When substitutional Pt on the Ge site at a perfect screw dislocation in Ge [Fd3̄m] (Burgers vector 1/2⟨110⟩, line along ⟨110⟩, core structure: glide set, reconstructed with a double period, one defect per 16.1 Å of line) is calculated with HSE06 on r2SCAN geometries (remark: the same calculation in r2SCAN missed its lab check in Si; an electronic state is unsure), the segregation energy to the dislocation for charge state 0, sign chosen so that positive means attraction is 1.38 eV. When the reactant complex of the gas-phase reaction Si(CH3)3(N(CH3)2) + Si(OH)(NH2)3 → Si(CH3)3(OSi(NH2)3) + HN(CH3)2 (singlet; second reactant: a molecular model of a silanol on nitride; surface modeled: silicon nitride) is calculated with ωB97X-D3(BJ), the S − ΣS(free reactants) at 298 K, 1 bar is -183.2 J/(mol K) and the Hirshfeld fragment charge (first reactant) is 0.09 e.